Calculated properties

Formula  Space group  System  Method  Remark  Result  experimental value
CdInPSe  R3m  -  PBEsol  -  formation energy from the elements -0.37 eV atom⁻¹  -
Pb2CdSn2S5 (lead cadmium tin sulfide)  R-3m  -1.5% (0001) biaxial strain  PBEsol  without LO-TO splitting  highest phonon wavenumber at q = 0 (without LO–TO splitting) 242 cm-1  -
intermetallic BaAuGaSn2  I4mm  -  PBEsol  -  incompressibility 61 GPa  -
MgBeGe2As2P2  C2  -  PBEsol  -  formation energy from the elements -0.20 eV atom⁻¹  -
CsMg4PAs2  P4/mmm  -1% (100) biaxial strain  vdW-DF3-opt1  -  volume 25.2 A^3/atom  -
Hg4SnPb3S4 (mercury tin lead sulfide)  P3m1  -  rev-vdW-DF2  -  formation energy from the elements -0.33 eV atom⁻¹  -
MgHg3S4 (magnesium mercury sulfide)  P-43m  -  HSE06  -  calculated energy band gap 1.33 eV  -
intermetallic Sc3Zn2Ga  P-3m1  -  LDA  -  volume 17.4 A^3/atom  -
TiPt3In2  P4/mmm  on the lattice of TiRh3In2  PBEsol  -  ρ × λ parallel to the c axis 18.16 10⁻¹⁶ Ω m²  -
yttrium orthovanadate  I4_1/amd  -1.5% (001) biaxial strain  HSE06+BSE  -  ground-state direct-exciton binding energy 1.002 eV; first bright exciton energy EX 3.984 eV; refractive index at λ = 589 nm from the Bethe–Salpeter equation 2.125  unstrained YVO4 (I41/amd): refractive index = 1.97 (at 800 nm)
SrSn3S4  R-3m  -  PBEsol  without LO-TO splitting  highest phonon wavenumber at q = 0 (without LO–TO splitting) 249 cm-1  -
Ba2CaNbO6 (barium calcium niobium oxide)  C2/m  -1.5% strain applied along the [100] axis  r²SCAN  -  lowest q = 0 optical phonon frequency ν_opt (minus sign if imaginary) 31.95 cm-1  -